Calculated properties

| Compound | Case | Functional | Remark | Mean adsorption energy per F atom (F taken from gaseous HF minus ½ H2, negative if exothermic) [eV] |
|---|---|---|---|---|
| layer of F adatoms on Sc-terminated ScSi(010) | axes c < a < b, 5.2 F atoms/nm² | BEEF-vdW on rescaled rev-vdW-DF2 geometries | the same calculation in rev-vdW-DF2 missed its lab check on pure metals | -2.17 |
| atomic F adsorbed as a layer on the Al- and Rh-terminated (110) face of RhAl | 10.6 F atoms per nm² | rev-vdW-DF2 | this method missed its lab check on pure metals; the layer reconstructs the surface, and other reconstructions may be lower; metastable, as a structure with another adatom moved lies lower | -0.90 |